First-principles data

compound & case & functional & remark & reverse activation barrier relative to the adsorbed products [eV] \\
\hline
β-Si$_{3}$N$_{4}$(0001) surface with 6.0 NH$_{2}$ and 6.0 NH groups per nm² & etch step (*N)2Si(OH)2 + H2O(g) + NH3(g) → (*N)Si(OH)3 + *NH + NH3(g) (H2O breaking the Si-N back bond, with NH3 as the proton's relay; once the site has reacted with 1 H2O; the site also has a dative bond to *NH2), 1.50 nm² cell & HSE06-D3(BJ)//r2SCAN+rVV10 & r2SCAN+rVV10 missed its lab check on barriers; a barrierless path may exist; a higher saddle may lie on the way; a lower path may exist; other bonds change too; the saddle covers only a later part of the step; the saddle covers only part of the step & 3.62 \\